Simulation summary

When an O atom (bonded to 1 In and 2 Ga; 2.84 Å from the defect) at interstitial H (charge -1; as H on metal; nearest metals Ga at 1.6 Å, Ga at 2.5 Å, In at 2.7 Å, Ga at 3.2 Å and Ga at 3.8 Å) in low-density a-InGaZnO4 (ρ = 5.24 g/cm³) is calculated with DFT-r2SCAN (remark: such values missed their lab check; a learned potential made the glass; usually not the lowest form at this charge), the NQCC C_Q for ¹⁷O is 5.23 MHz and the EFG asymmetry parameter η is 0.61.

When an O atom (bonded to 2 In and 1 Ga at 1.92 to 2.07 Å) in amorphous mixed oxide of indium, gallium and zinc in the atomic proportions 4:1:1 (pristine structure from quench run 4) is calculated with LAK on r2SCAN geometries (remark: such values missed their lab check; a learned potential made the glass), the NQCC C_Q for ¹⁷O is 4.07 MHz.